Within r2SCAN, amorphous InGaZnO4 of low density (5.24 g/cm³) (remark: a learned potential made the glass; sensitive to soft modes) is found to have an ionic part of the static dielectric constant of 6.8.
Within r2SCAN, amorphous In-Al-Zn oxide (In:Al:Zn = 1:1:1) (remark: a learned potential made the glass; not checked against measurements; sensitive to soft modes) is found to have an ionic part of the static dielectric constant of 7.9.